Calculated properties

## WMoC in P31m
DFT-r2SCAN results
ρ_calc: 12.97 g/cm3
decomposition energy ΔEd (compound minus competing phases): 66 meV per atom
cohesive energy: 7.13 eV per atom
density of states at the Fermi level: 0.58 per eV per atom

## Rb2NaLiCa4I12 in P21/c
r²SCAN+rVV10 results
ρ_calc: 3.93 g/cm3
decomposition energy ΔEd (compound minus competing phases): 17 meV per atom
cohesive energy: 3.27 eV per atom

## K7BaW8O24 in Pm-3m
DFT-r2SCAN results
ρ_calc: 7.69 g/cm3
decomposition energy ΔEd (compound minus competing phases): 16 meV per atom
cohesive energy: 5.87 eV per atom
density of states at the Fermi level: 0.22 per eV per atom

## Ba2PtAu2 in Cmcm
DFT-PBEsol results
ρ_calc: 10.13 g/cm3
decomposition energy ΔEd (compound minus competing phases): 53 meV per atom
density of states at the Fermi level: 0.34 per eV per atom

## Y3Ga3Ir2O12 in Ia-3d
DFT-r2SCAN results
ρ_calc: 7.33 g/cm3
decomposition energy ΔEd (compound minus competing phases): 74 meV per atom
cohesive energy: 5.88 eV per atom

## Li2Sr2Sn2Te5 in P-3m1
r²SCAN+rVV10 results
ρ_calc: 5.12 g/cm3
decomposition energy ΔEd (compound minus competing phases): 29 meV per atom
cohesive energy: 3.55 eV per atom

## Li2H4TeO6 in C2/c
r²SCAN+D4 results
ρ_calc: 3.73 g/cm3
decomposition energy ΔEd (compound minus competing phases): -9 meV per atom

## Rb2In2Te3Se in Fmm2
r²SCAN+rVV10 results
ρ_calc: 5.15 g/cm3
decomposition energy ΔEd (compound minus competing phases): 11 meV per atom
cohesive energy: 3.07 eV per atom

## TiCd2 in I4/mmm, non-spin-polarized
r²SCAN+rVV10 results
ρ_calc: 8.01 g/cm3
cohesive energy: 2.55 eV per atom
density of states at the Fermi level: 0.788 per eV per atom

## Be2TiO4 in R-3
DFT-r2SCAN results
ρ_calc: 3.15 g/cm3
decomposition energy ΔEd (compound minus competing phases): 84 meV per atom
cohesive energy: 6.42 eV per atom

## Sc5Ta3B4C6 in P3m1
DFT-r2SCAN results
ρ_calc: 7.28 g/cm3
decomposition energy ΔEd (compound minus competing phases): 62 meV per atom
cohesive energy: 7.15 eV per atom
density of states at the Fermi level: 0.26 per eV per atom

## Y3BO6 (yttrium oxyborate) in Cmc21
DFT-r2SCAN results
ρ_calc: 5.10 g/cm3
decomposition energy ΔEd (compound minus competing phases): 76 meV per atom
cohesive energy: 7.11 eV per atom

## BaSc7Sb4S4 in Pmmm
DFT-PBEsol results
ρ_calc: 5.00 g/cm3
decomposition energy ΔEd (compound minus competing phases): 91 meV per atom
density of states at the Fermi level: 0.37 per eV per atom

## CaSm2Gd5N8 in I4/mmm
DFT-r2SCAN results
ρ_calc: 8.28 g/cm3
decomposition energy ΔEd (compound minus competing phases): 27 meV per atom
density of states at the Fermi level: 0.26 per eV per atom

## Sc2MnAl3 in R-3m
DFT-r2SCAN results
ρ_calc: 3.53 g/cm3
decomposition energy ΔEd (compound minus competing phases): -27 meV per atom
cohesive energy: 4.18 eV per atom
density of states at the Fermi level: 0.58 per eV per atom

## Au2Ti6N5 in R-3m
DFT-r2SCAN results
ρ_calc: 8.51 g/cm3
density of states at the Fermi level: 0.36 per eV per atom

## BaCd3S4 in P3121
r²SCAN+rVV10 results
ρ_calc: 4.67 g/cm3
decomposition energy ΔEd (compound minus competing phases): 54 meV per atom
cohesive energy: 3.46 eV per atom

## CuVO4 in P-1
r²SCAN+U results
ρ_calc: 4.84 g/cm3
decomposition energy ΔEd (compound minus competing phases): 99 meV per atom

## Al3SbTe3 in C2221
r²SCAN+rVV10 results
ρ_calc: 4.48 g/cm3
decomposition energy ΔEd (compound minus competing phases): 2 meV per atom
cohesive energy: 3.52 eV per atom

## garnet-type Na3Li3Cr2F12
r²SCAN+U results
ρ_calc: 3.05 g/cm3
decomposition energy ΔEd (compound minus competing phases): -9 meV per atom
experimental value: density = 2.99 g/cm³ (garnet, powder, experimental density, not X-ray)

## Hf3S in Cmcm
DFT-r2SCAN results
ρ_calc: 12.51 g/cm3
decomposition energy ΔEd (compound minus competing phases): 95 meV per atom
cohesive energy: 6.29 eV per atom
density of states at the Fermi level: 0.60 per eV per atom

## Cs14Ag7Bi6AuCl42 in P-1
HSEsol results
ρ_calc: 4.33 g/cm3
decomposition energy ΔEd (compound minus competing phases): 8 meV per atom

## ScMoO3 in R-3
r²SCAN+U results
ρ_calc: 5.27 g/cm3
decomposition energy ΔEd (compound minus competing phases): 22 meV per atom

## Zn2Ge3O8 in P4332
DFT-r2SCAN results
ρ_calc: 5.71 g/cm3
decomposition energy ΔEd (compound minus competing phases): 5 meV per atom
cohesive energy: 4.65 eV per atom
experimental value: density = 5.72 g/cm³ (ordered spinel, X-ray density)

## Sr53Sn27 in F-43m
DFT-r2SCAN results
ρ_calc: 3.76 g/cm3
decomposition energy ΔEd (compound minus competing phases): 43 meV per atom
cohesive energy: 3.00 eV per atom
density of states at the Fermi level: 0.22 per eV per atom

## InGa3Te4 in Pm
r²SCAN+rVV10 results
ρ_calc: 5.44 g/cm3
decomposition energy ΔEd (compound minus competing phases): 3 meV per atom
cohesive energy: 3.14 eV per atom

## Be5Sb2Te4 in C2221
r²SCAN+rVV10 results
ρ_calc: 5.04 g/cm3
decomposition energy ΔEd (compound minus competing phases): 49 meV per atom
cohesive energy: 3.47 eV per atom

## PbSm2ZrO7 in Pmm2
DFT-r2SCAN results
ρ_calc: 7.69 g/cm3

## Ca24Mg7PtO32 in Fmmm
PBE0 results
ρ_calc: 3.73 g/cm3
decomposition energy ΔEd (compound minus competing phases): 102 meV per atom

## Y9Pd6H in R3
DFT-r2SCAN results
ρ_calc: 6.51 g/cm3
cohesive energy: 4.75 eV per atom
density of states at the Fermi level: 0.956 per eV per atom

## NbRuAu in Pmma
DFT-r2SCAN results
ρ_calc: 13.18 g/cm3
cohesive energy: 5.55 eV per atom
density of states at the Fermi level: 0.68 per eV per atom

## Mg3Zn15Ge2F40 in P1
DFT-HSE06 results
ρ_calc: 4.51 g/cm3